Computed values

Task: estimate the DFT-LDA result for a (010) film of TaW2Mo (about 11 Å thick (on the ordered crystal's own axes)).
Answer: average DOS within approximately ±0.2 eV of the Fermi level 0.657 states/eV per atom